fluorine interstitial in low-density a-InGaZnO$_{4}$ with a density of 4.75 g cm⁻³, site-averaged; HSE06 (relaxed in HSE06) (remark: a learned potential made the glass; not checked against measurements; a lower hop is often missed; one hop doesn't show how mobile it is); lowest E$_{m}$ for one F hop, q = -1 0.84 eV
F-doped amorphous In-Ga-O (one F_O, In:Ga = 1:1), site-averaged; r2SCAN meta-GGA (remark: a learned potential made the glass; not checked against measurements; a lower hop is often missed; one hop doesn't show how mobile it is); lowest E$_{m}$ for one F hop, q = +1 1.23 eV
F on O's site in amorphous In-Ga-Zn oxide (In:Ga:Zn = 2:3:1), mean over sites; DD-PBE0 (remark: a learned potential made the glass; not checked against measurements; a lower hop is often missed; one hop doesn't show how mobile it is); lowest E$_{m}$ for one F hop, q = +1 1.59 eV